Computed values

Cd2SiS4 (Pnma), temperature: 300 | self-consistent phonons (a learned potential corrected by r2SCAN+rVV10, on DFT's structure as the potential relaxed it when warm) | lowest static frequency in the superlattice at 300 K by SCPH in a potential corrected to r2SCAN 24 cm⁻¹ | static frequency of the softest mode that doubles the cell at 300 K by SCPH in a potential corrected to r2SCAN 24 cm⁻¹ | static frequency of the lowest optical mode at Γ at 300 K by SCPH in a potential corrected to r2SCAN 30 cm⁻¹ | anharmonicity σ, with zero-point motion, at 300 K by SCPH in a potential corrected to r2SCAN 0.24 | volume at 300 K by SCPH in a potential corrected to r2SCAN 22.05 Å³ per atom | vibrational free energy at 300 K by SCPH in a potential corrected to r2SCAN -9.4 meV per atom
LiFe₇Co₁₆Sn₇P (F4̄3m), temperature: 300 | self-consistent phonons (a learned potential corrected by r2SCAN, on DFT's structure as the potential relaxed it when warm) | lowest static frequency in the superlattice at 300 K by SCPH in a potential corrected to r2SCAN 62 cm⁻¹ | static frequency of the softest mode that doubles the cell at 300 K by SCPH in a potential corrected to r2SCAN 62 cm⁻¹ | static frequency of the lowest optical mode at Γ at 300 K by SCPH in a potential corrected to r2SCAN 100 cm⁻¹ | anharmonicity σ, with zero-point motion, at 300 K by SCPH in a potential corrected to r2SCAN 0.17 | volume at 300 K by SCPH in a potential corrected to r2SCAN 13.03 Å³ per atom | vibrational free energy at 300 K by SCPH in a potential corrected to r2SCAN -4.3 meV per atom